First-principles data

Q: What does r2SCAN give for Zn-site Cu (Cu_Zn) (site 4 of 4) in Zn4Mg4S5Se3 (P3m1, trigonal) (site fraction 1/12)?
A: The substitutional energy is 1.8 eV.

Task: estimate the r2SCAN result for Y-site Zr (Zr_Y) (site 2 of 2) in Ga4Zn2Y3 (C2/m, monoclinic) (site fraction 1/9).
Answer: substitutional energy 0.5 eV

Task: estimate the rMS-RPBEl result for Al-site Ge (Ge_Al) in AlAg (Fd-3m, cubic) (site fraction 1/16) (remark: doubtful: it includes the strain energy of another functional's geometry).
Answer: substitutional energy 0.3 eV

Task: estimate the PET-MAD-S 1.6 (machine-learned potential) result for Pb substituting for In (site 3 of 3) in In4Ga3AlN8 (Cmm2) (1 in 8).
Answer: substitutional energy 1.8 eV